Task: estimate the PBEsol result for the neutral carbon interstitial in La3N2S (P-3m1) (relative to the pure elements, supercell of 24 atoms).
Answer: ΔEf 1.13 eV

Task: estimate the optB88-vdW result for the neutral nitrogen interstitial in Ti-Cu-Al compound TiCuAl4 (I4/mmm) (relative to the pure elements, supercell of 24 atoms) (remark: doubtful: it includes the strain energy of another functional's geometry).
Answer: ΔEf -2.63 eV

Q: What does r²SCAN+SOC give for a neutral vacant silver site (6-fold site) in Ag-In compound Ag7In6 (R-3m) (supercell of 26 atoms, under silver-rich conditions) (remark: doubtful: it includes the strain energy of another functional's geometry)?
A: The ΔEf is 0.53 eV.

Task: estimate the r2SCAN result for a neutral N-on-C antisite in Ti4CrCN4 (R-3m) (40-atom cell, from the pure elements).
Answer: ΔEf -1.76 eV